Calculated properties

compound; functional; valence-band edge of HfO2 above that of GeAsSe [eV]; conduction-band edge of HfO2 above that of GeAsSe [eV]
P42/nmc HfO2(001) on Pnna GeAsSe(001); r2SCAN+rVV10 with HSE06 band edges; -2.21; 1.82